DFT-r2SCAN run on BaTeO3 (No. 11) finished: Te-site bond length averaged over the 3 nearest neighbours = 1.870 Å
DFT-r2SCAN run on AuAgTe2 (No. 12) finished: Te-site bond length averaged over the 3 nearest neighbours = 2.706 Å
DFT-r2SCAN run on ZrTe2 (No. 12) finished: Te-site bond length averaged over the 3 nearest neighbours = 2.901 Å
r2SCAN+rVV10 run on PdGeTe4 (No. 10) finished: Te-site bond length averaged over the 3 nearest neighbours = 2.759 Å